{"compound": "Ba2ZrPbO6", "space_group": "Fm-3m, No. 225", "system": "under uniaxial strain of +0.5% in the [111] direction", "method": "PET-MAD-S 1.6 (machine-learned potential)", "atomic volume [A^3/atom]": 15.4}